Calculated properties

r²SCAN+rVV10 gives the band of the Si-O stretch of OH bonded to Si (mixed with the motion of the slab's own bonds; the lower in wavenumber of 2 such; one mode per cell) at the reacting site before the step O-HfCl3* + MeNH2 → O-HfCl2(NHMe)* + HCl (earlier: HfCl4 binds at O-H and loses Cl as HCl) on hydroxylated (101) face of α-cristobalite SiO2 with 4.9 OH nm⁻² present as single silanols (1.6 nm² cell) (remark: such values missed their lab check in r2SCAN+rVV10) a band position (harmonic approximation) of 930 cm^-1 and a harmonic freq. (deuterated, H → D) of 908 cm^-1.